{"compound": "InGaZnO₄ quenched into the amorphous state at 270 K ps⁻¹", "system": "H atom (of a hydroxyl; nearest O at 1.002 and 1.67 Å; its O has Ga at 1.89 Å (which has 5 O), In at 2.27 Å (6 O), Ga at 2.31 Å (5 O)) at interstitial H (charge +1; as a hydroxyl; nearest metals Ga at 2.5 Å, Ga at 2.6 Å, Ga at 2.7 Å, In at 2.8 Å and Zn at 2.8 Å)", "method": "LAK on r2SCAN geometries", "remark": "such values missed their lab check, which had only other elements; a learned potential made the glass", "C_Q (e²qQ/h) of ²H [MHz]": 0.185, "quadrupolar asymmetry": 0.08}